Computed values

We ran r2SCAN+rVV10 with HSE06 band edges on the cubic CaO(100)/cubic Si(111) heterojunction, coincidence cell 3 and found that its band offset VBM(CaO) − VBM(Si) is -3.71 eV and its band offset CBM(CaO) − CBM(Si) is 0.486 eV.

We ran r2SCAN+rVV10 with HSE06 band edges on the cubic CaF$_2$(110)/orthorhombic YFeO$_3$(100) heterojunction and found that its band offset VBM(CaF$_2$) − VBM(YFeO$_3$) is -2.65 eV and its band offset CBM(CaF$_2$) − CBM(YFeO$_3$) is 3.21 eV.

We ran r2SCAN+rVV10 on a film of tetragonal Hf$_5$Te$_4$(110) on monoclinic AlNbO$_4$(20$\bar{1}$) and found that its shortest interfacial contact distance is 2.07 Å and its interface dipole barrier is -0.170 eV.

We ran r2SCAN+rVV10 with HSE06 band edges on P4/mmm Ba2Nb5O9(001) on Fm-3m NaBr(100) (remark: this method failed a lab check: a barrier's change between two metals on one substrate) and found that its electron barrier height is 2.53 eV and its hole barrier height is 2.81 eV.

When the cubic NaBr(110)/rhombohedral NaErS$_2$(10$\bar{1}$4) heterojunction is calculated with r2SCAN+rVV10 with HSE06 band edges (remark: 4f levels left out), the band offset VBM(NaBr) − VBM(NaErS$_2$) is -1.44 eV and the band offset CBM(NaBr) − CBM(NaErS$_2$) is 0.763 eV.

We ran G0W0 with spin-orbit coupling on CsK$_2$YNb$_2$O$_8$ (P$\bar{3}$) and found that its computed E$_{gap}$ is 6.9 eV.

We ran a dielectric-dependent hybrid + spin-orbit coupling on the interface of β-Ga$_2$O$_3$ with β-In$_{0.25}$Al$_{0.75}$GaO$_3$ (substrate: β-Ga$_2$O$_3$(010)) (remark: this method failed a lab check: barrier for holes) and found that its band offset VBM(β-Ga2O3) − VBM(β-In0.25Al0.75GaO3) is -0.0178 eV.

We ran r2SCAN+rVV10 with HSE06 band edges on the hexagonal ZnO(10$\bar{1}$0)/HfO$_2$(100) [Pca2$_1$] heterojunction, coincidence cell 2 and found that its band offset VBM(ZnO) − VBM(HfO$_2$) is 1.05 eV and its band offset CBM(ZnO) − CBM(HfO$_2$) is -2.47 eV. Measurements on the interface of ZnO with HfO2 find a conduction band offset of 2.29 eV (HfO2's edge is the higher).

We ran r2SCAN+rVV10 with HSE06 band edges on the rhombohedral BaNiF$_6$(10$\bar{1}$0)/orthorhombic GeAsSe(001) heterojunction and found that its band offset VBM(BaNiF$_6$) − VBM(GeAsSe) is -3.22 eV and its band offset CBM(BaNiF$_6$) − CBM(GeAsSe) is -1.51 eV.

We ran r2SCAN+rVV10 on a film of hexagonal BN(0001) on orthorhombic CsO(010), coincidence cell 2 and found that its W$_{sep}$ is 0.353 J/m^2, its shortest interfacial contact distance is 2.89 Å and its interface dipole barrier is 0.373 eV.

We ran r2SCAN+rVV10 on a film of TiO$_2$(110) [P4$_2$/mnm] on cubic ZrO$_2$(110) and found that its W$_{sep}$ is 1.42 J/m^2, its shortest interfacial contact distance is 1.73 Å and its interface dipole barrier is 1.80 eV.

We ran r2SCAN+rVV10 on a film of cubic CdS(110) on trigonal BaMg$_2$Sb$_2$(0001) and found that its W$_{sep}$ is 0.825 J/m^2, its shortest interfacial contact distance is 2.40 Å and its interface dipole barrier is 1.34 eV.

When ZnMnO$_2$ (Pna2$_1$) is calculated with r²SCAN, the net magnetization is 0.0 μB per atom.

When the monoclinic HfO$_2$(111)/orthorhombic PbZrO$_3$(100) heterojunction is calculated with r2SCAN+rVV10 with HSE06 band edges, the band offset VBM(HfO$_2$) − VBM(PbZrO$_3$) is -2.29 eV and the band offset CBM(HfO$_2$) − CBM(PbZrO$_3$) is -0.162 eV.

When the interface of In0.8125Al0.1875As0.875Sb0.125 with Al0.75In0.25Sb (substrate: Al0.75In0.25Sb(110)) is calculated with HSE06 + spin-orbit coupling, the band offset CBM(In$_{0.25}$Al$_{0.75}$Sb) − CBM(In$_{0.8125}$Al$_{0.1875}$As$_{0.875}$Sb$_{0.125}$) is 1.49 eV, the band offset VBM(In$_{0.8125}$Al$_{0.1875}$As$_{0.875}$Sb$_{0.125}$) − VBM(In$_{0.25}$Al$_{0.75}$Sb) is -0.150 eV, the computed E$_g$(In$_{0.8125}$Al$_{0.1875}$As$_{0.875}$Sb$_{0.125}$) is 0.0716 eV and the computed E$_g$(Al0.75In0.25Sb) is 1.41 eV.

We ran r2SCAN+rVV10 on a film of cubic TiN(100) on tetragonal CuAlTe$_2$(001) and found that its shortest interfacial contact distance is 2.98 Å and its interface dipole barrier is -2.09 eV.